Calculated properties

| Crystal | Symmetry | Theory | Remark | Transverse sound velocity vt of the polycrystalline aggregate [km/s] | Debye temperature from elastic constants [K] |
|---|---|---|---|---|---|
| SrB2O4 | Cccm | DFT-HSE06 | - | 3.870 | 580.0 |
| Ta3VPd4 | I4mm | PET-OMat-S (machine-learned potential) | - | 1.922 | 255.6 |
| Zn3Ag5Al4 | Cm | DFT-r2SCAN | - | 2.567 | 339.9 |
| CdAgCuGeTe4 | I-4, #82 | PET-OMAD-S (machine-learned potential) | - | 1.645 | 177.8 |
| Bi2AuAgO4 | C2/m, #12 | SevenNet-0 (machine-learned potential) | - | 1.127 | 142.9 |
| Co5IrNi3 | P31m | PET-OMat-S (machine-learned potential) | - | 3.022 | 444.8 |
| In2SrBa2P4 | C2/m, #12 | DFT-PBEsol | - | 2.245 | 247.4 |
| CrWN2 | Pmm2 | DFT-r2SCAN | - | 3.809 | 604.0 |
| Ta2Pd3RhAl2 | I4mm | PET-OMAD-S (machine-learned potential) | - | 2.629 | 357.6 |
| K2Na2Cd4Bi3As | I4mm | DFT-PBEsol | - | 1.245 | 134.5 |
| RhInSn | Ima2 | MACE-MPA-0 (machine-learned potential) | - | 2.112 | 258.5 |
| Cu2IrCo3Ba2 | Pm, #6 | SevenNet-l3i5 (machine-learned potential) | - | 1.765 | 215.8 |
| Au4Ca4AsP3 | Imm2, #44 | DFT-PBEsol | - | 2.283 | 276.2 |
| SnZnBeSiAs4 | I-4, #82 | DFT-PBEsol | - | 2.900 | 343.7 |
| V3Zr3SiAs2 | P-62m, #189 | DFT-PBEsol | - | 3.615 | 474.2 |
| Cu3Pt | I4/mmm, #139 | DFT-PBEsol | - | 2.251 | 326.0 |
| Sr2ScIn3O8 | Cm | DFT-PBEsol | - | 3.251 | 458.6 |
| Mg2La2Ag2Si3Ge | C2 | SevenNet-0 (machine-learned potential) | - | 2.287 | 277.9 |
| Co5PtNi2 | I4/mmm | EAM (force field) | - | 2.371 | 353.2 |
| Mg2Sr3BaAs2P2 | Cm, #8 | PET-OMAD-S (machine-learned potential) | - | 2.516 | 273.4 |
| Pd2NiIr3Sc6 | Cmmm, #65 | PET-OMat-S (machine-learned potential) | - | 2.409 | 311.3 |
| Sn3Ba2O8 | C2/m, #12 | DFT-PBEsol | - | 2.439 | 323.2 |
| CaMg2ZnBi2N6 | P1 | PET-OMAD-S (machine-learned potential) | - | 2.646 | 357.3 |
| Co2NiRu5 | I4/mmm | SevenNet-0 (machine-learned potential) | - | 1.636 | 237.8 |
| InRu2Fe | R-3m, #166 | DFT-r2SCAN | - | 2.836 | 385.1 |
| AuCuBa4O4Cl2 | C2/m, #12 | DFT-PBEsol | - | 1.676 | 192.9 |
| Pt2MoTa5 | P-4m2, #115 | PET-MAD-S 1.6 (machine-learned potential) | - | 1.828 | 239.5 |
| Be2Ge2P3As | C2, #5 | DFT-PBEsol | - | 4.017 | 506.2 |
| MgCdSeS | I41md | PET-OMAD-S (machine-learned potential) | - | 2.710 | 330.8 |
| VMo5Ni2 | P-4m2 | PET-OMat-S (machine-learned potential) | - | 3.006 | 414.2 |
| SnHgAgCuS4 | I-4, #82 | DFT-PBEsol | - | 1.847 | 220.2 |
| BiMn2BaAs | I4mm, #107 | DFT-PBEsol | not the ground state | 2.120 | 250.0 |